Calculated properties

| Compound | Symmetry | Functional | Result |
|---|---|---|---|
| monoclinic C6H8BrNO | #14 | r2SCAN+rVV10 | mean Bader atomic volume of carbon 10.7 Å3; mean Bader atomic volume of hydrogen 4.7 Å3; mean Bader atomic volume of oxygen 16.3 Å3; mean Bader atomic volume of nitrogen 13.6 Å3; mean Bader atomic volume of bromine 42.8 Å3 |
| monoclinic ordered ZrAuIn0.5Al0.5 | #6 | r²SCAN | mean Bader atomic volume of zirconium 15.6 Å3; mean Bader atomic volume of gold 32.0 Å3; mean Bader atomic volume of indium 22.9 Å3; mean Bader atomic volume of aluminum 11.8 Å3 |